| formula | symmetry | method | result |
|---|---|---|---|
| AuPdTi6 | Pm-3 | r²SCAN | atomic volume 16.3 A^3/atom |
| GaIn2Se4 | I-42m | r2SCAN+rVV10 | E_form -0.58 eV atom⁻¹ |
| dirubidium pentafluoroaluminate | P4/mmm | HSE | calculated direct gap Eg^dir 8.37 eV; calculated band-gap energy (incl. SOC) 8.33 eV |
| Y6Ag5Sb | Immm | r²SCAN | (ρλ)_max (worst transport axis) 28.0 ×10⁻¹⁶ Ω m² |
| Nb3O2Cl5 | Pnnm | HSE | calculated direct gap Eg^dir 1.83 eV; calculated band-gap energy (incl. SOC) 1.82 eV |
| NaAgNpS3 | P21/m | r²SCAN | highest spin moment in any atom-centred sphere 2.91 μB |
| Ba3NaSbO6 | R-3c | r²SCAN | K0 90 GPa |
| MgSc2La5 | I4mm | r²SCAN | abs. cross section per particle volume (small sphere in water, 400–700 nm) 15 μm²/μm³; abs. cross section per particle volume (small sphere in water, 700–1350 nm) 3.2 μm²/μm³ |
| Mn2CeTl3Se6 | C2/m | r2SCAN+rVV10 | μ_Ce 0.39 μB; μ_Mn 4.17 μB |
| Nb3SI3Cl4 | P3m1 | r²SCAN | r2SCAN band gap without spin-orbit coupling 1.03 eV |
| SnZnSr2S5 | Cmc2_1 | r²SCAN | effective mass of electrons along the crystallographic a axis 0.23 m_0; conduction-band effective mass along b 0.34 m_0; me* along c 0.39 m_0 |
| Rh3La2Si5 | Ibam | r²SCAN | atomic volume 17.5 A^3/atom |